First-principles data

According to HSE06, TiCuGeSi (P4/nmm) (remark: doubtful: it includes the strain energy of another functional's geometry) has a formation energy of -0.41 eV/atom. At the r2SCAN level, the monoclinic In3GaAs2Sb2(1 0 0) surface (C2/m, no. 12) (6.7 Å thick) shows a computed band gap of 0.00 eV.